Mo5 Ta3(100) surface [I4mm], slab thickness = 4.5 Å
functional: DFT (r2SCAN)
DOS within ~0.2 eV of E_F: 1.205 states/eV per atom